Calculated properties

Formula & System & Method & Shortest Zr_ads–Re_surf bond distance [Å] & Shortest Cl_ads–Re_surf bond distance [Å] & Largest Zr-Cl bond length change upon adsorption [Å] \\
\hline
ZrCl4 on unpassivated, bare Re(0001) & molecular adsorption, coverage 0.95 nm⁻² & r2SCAN+rVV10 & 2.69 & 2.60 & 0.237 \\